We ran DFT (PBE) on Ge substituting for Si in MoNiSi (F-43m) (1 in 8) and found that its electronic density of states near the Fermi level (within about 0.4 eV) is 0.981 states/eV per atom, its spin polarisation in the vicinity of the Fermi level is 19.97 %, its total spin magnetic moment of the cell is 12.79 μ_B and its maximum local spin moment is 1.174 μ_B.
When nickeline (NiAs) (P6₃/mmc, #194) is calculated with revPBE, the electronic density of states near the Fermi level (within about 0.4 eV) is 0.609 states/eV per atom.
We ran DFT (PBE) on Mg₃Sn (P6₃/mmc, #194) and found that its electronic density of states near the Fermi level (within about 0.4 eV) is 0.420 states/eV per atom.
When V substituting for Ta in TaCo2Ag (P4/mmm) (12.5% V) is calculated with optB86b-vdW, the electronic density of states near the Fermi level (within about 0.4 eV) is 0.539 states/eV per atom.
When Cu_Si in HfCoNiSi₂ (I4̄m2, #119) (1-in-10 replacement) is calculated with DFT (PBEsol), the electronic density of states near the Fermi level (within about 0.4 eV) is 0.652 states/eV per atom and the maximum local spin moment is 0.000 μ_B.
When LaTh2Ir3Cd3 (Amm2) is calculated with TPSS, the electronic density of states near the Fermi level (within about 0.4 eV) is 0.657 states/eV per atom.
We ran DFT (PBE) on Sn₃SiGe₄ (P4̄3m, #215) and found that its electronic density of states near the Fermi level (within about 0.4 eV) is 0.070 states/eV per atom and its mixing energy relative to SiGe and SnGe in the F4̄3m structure is 32.48 meV per atom.
When Cu₂Al₃ (P3̄m1, #164) is calculated with DFT-LDA, the electronic density of states near the Fermi level (within about 0.4 eV) is 0.291 states/eV per atom.
We ran DFT (PBE) on neutral Cᵢ in Cu (Fm3̄m, #225) (periodic cell with 27 atoms) and found that its electronic density of states near the Fermi level (within about 0.4 eV) is 0.311 states/eV per atom.
We ran DFT-LDA on TiVWMoS8 (Pmm2) (remark: doubtful: the average over energy may be far from the value at the Fermi level itself, and can even change the other way) and found that its electronic density of states near the Fermi level (within about 0.4 eV) is 0.499 states/eV per atom.
When In₃GaSe₆ (R3, #146) is calculated with r2SCAN meta-GGA (remark: doubtful), the electronic density of states near the Fermi level (within about 0.4 eV) is 0.032 states/eV per atom.
When Li₃Si₂ (P4/mbm, #127) is calculated with r2SCAN+D3(BJ) (remark: doubtful), the electronic density of states near the Fermi level (within about 0.4 eV) is 0.152 states/eV per atom.
We ran MS2 on Al_Si (site 1 of 4) in Si₄CGe₃ (R3m, #160) (6.25% Al doping) and found that its electronic density of states near the Fermi level (within about 0.4 eV) is 0.110 states/eV per atom.
When neutral Bᵢ in HfTiGeSi₃ (C2, #5) (periodic cell with 36 atoms) is calculated with r2SCAN+SOC, the electronic density of states near the Fermi level (within about 0.4 eV) is 0.273 states/eV per atom.
When a nanosheet of TaS₂ is calculated with DFT (PBEsol) (remark: doubtful), the electronic density of states near the Fermi level (within about 0.4 eV) is 0.600 states/eV per atom.
When Ga_Si (site 2 of 6) in Si₆C₅Ge (Cm, #8) (8.33% Ga doping) is calculated with WC, the electronic density of states near the Fermi level (within about 0.4 eV) is 0.058 states/eV per atom.
When Sr₃CdIrO₆ (R3̄c, #167) is calculated with r2SCAN meta-GGA (remark: doubtful), the electronic density of states near the Fermi level (within about 0.4 eV) is 0.294 states/eV per atom and the spin polarisation in the vicinity of the Fermi level is -71.12 %.
We ran DFT (PBE) on neutral Vac_N (next to 1 Ta and 5 W) in TaW₃N₄ (C2, #5) (periodic cell with 24 atoms) and found that its electronic density of states near the Fermi level (within about 0.4 eV) is 0.355 states/eV per atom.
When Al_Sn (next to 2 Au and 4 Cu) in AuCu₃Sn₄ (P2/m, #10) (1-in-16 replacement) is calculated with DFT (PBE), the electronic density of states near the Fermi level (within about 0.4 eV) is 0.357 states/eV per atom.
We ran DFT (PBE) on Au substituting for Ni in B20 NiSi (P213) (12.5% Au) and found that its electronic density of states near the Fermi level (within about 0.4 eV) is 0.415 states/eV per atom.
When Se (Pm-3m) is calculated with DFT (PBEsol), the electronic density of states near the Fermi level (within about 0.4 eV) is 0.510 states/eV per atom.
When rock-salt HfC (Fm-3m) is calculated with r2SCAN meta-GGA, the electronic density of states near the Fermi level (within about 0.4 eV) is 0.120 states/eV per atom.
We ran revPBE on Ti₄Ni₄SnGeSi₂ (Pm, #6) and found that its electronic density of states near the Fermi level (within about 0.4 eV) is 0.580 states/eV per atom.
We ran MS2 on Br_S in Hf₂S (P6₃/mmc, #194) (1-in-8 replacement) and found that its electronic density of states near the Fermi level (within about 0.4 eV) is 0.479 states/eV per atom.